Q: What does GGA-PBEsol give for Nb4C3 in C2/m (remark: doubtful: two programs disagree under PBEsol)?
A: The E_f is -0.60 eV/atom.

In the lab, GaAs0.5Sb0.5 (alloy, F-43m) shows a band gap of 0.81 eV.
Task: estimate the HSE result for Ga2AsSb in P4/nmm.
Answer: calculated E_gap 0.00 eV

Q: What does r²SCAN give for monoclinic Br6LaRb3 in C2/m, No. 12 (lattice fixed to that of Rb3LaCl6)?
A: The lowest ω_opt(Γ) (< 0 if imaginary) is -33.51 cm-1, the ⟨ε_∞⟩ is 2.812 and the direction-averaged n(0) is 1.677.

Q: What does r²SCAN give for cubic Cs2H6NaSc in Fm-3m, No. 225?
A: The static ε_r is 8.6.

Task: estimate the r²SCAN result for ReB2-type ruthenium diboride in P6_3/mmc, No. 194 (uniaxially strained by +2% along [0001], zero transverse strain) (remark: doubtful).
Answer: near-Fermi-level density of states (DOS, window half-width ≈ 0.2 eV) 0.352 states/eV per atom

Q: What does MACE-MPA-0 (machine-learned potential) give for LaNi2Ga2 in I4/mmm (remark: without LO-TO splitting)?
A: The highest-frequency Γ mode without LO–TO splitting is 195 cm-1.

Task: estimate the GGA-PBEsol result for orthorhombic O2Ti3VZr2 in Imm2, No. 44 (-2.4% [010] uniaxial strain).
Answer: atomic volume 13.8 Å^3/atom

Q: What does PET-OMat-S (machine-learned potential) give for hexagonal In2IrMg4Pt in P-6m2, No. 187?
A: The bulk modulus is 83 GPa.